Calculated properties

We ran r2SCAN+SOC on the point defect Pb_In in silver zinc indium selenide AgZnInSe3 (space group Cm) (1 out of 6) and found that its computed widest DOS gap near the Fermi level EF is 0.524 eV and its computed occupied-unoccupied gap is 0.000 eV. We ran DFT (LDA) on Hf2TiGeO8 (space group P2/m) and found that its computed widest DOS gap near the Fermi level EF is 2.129 eV and its computed occupied-unoccupied gap is 2.129 eV.